Calculations on FeRh2Ir2 [Immm] with r2SCAN yield an atomic volume of 13.6 Å^3/atom.

With r2SCAN+rVV10, we obtain for C₂₈H₃₈Cl₂Cu₂N₂P₂PtS₂ [P-1, no. 2] an atomic volume of 10.6 Å^3/atom.

With r2SCAN, we obtain for the scandium iron platinum carbide Sc₂FePtC [P4/mmm, no. 123] an atomic volume of 15.0 Å^3/atom.

With r2SCAN, we obtain for intermetallic LaPt₂GaAl [I-4m2, no. 119] an atomic volume of 19.8 Å^3/atom.

Calculations on the strontium bromide SrBr₃ [Pmmn, no. 59] with r2SCAN+rVV10 yield an atomic volume of 32.0 Å^3/atom.

With r2SCAN, we obtain for AgCrHfS4 [Imma] an atomic volume of 20.4 Å^3/atom.

Calculations on intermetallic Ir₂CoGa [Fm-3m, no. 225] with r2SCAN yield an atomic volume of 13.3 Å^3/atom.

Calculations on La2Ga2Ge [Cmcm] with r2SCAN yield an atomic volume of 25.0 Å^3/atom.

With r2SCAN, we obtain for the strontium magnesium iridium oxide Sr₂MgIrO₆ [I4/m, no. 87] an atomic volume of 12.2 Å^3/atom.

With r2SCAN, we obtain for intermetallic Sr₃In₆Sn₅ [Pmmn, no. 59] an atomic volume of 30.2 Å^3/atom.

Calculations on the rubidium actinium fluoride Rb₂AcF₆ [Immm, no. 71] with r2SCAN yield an atomic volume of 20.6 Å^3/atom.

With r2SCAN, we obtain for La4AuGeN [Cmcm] an atomic volume of 27.7 Å^3/atom.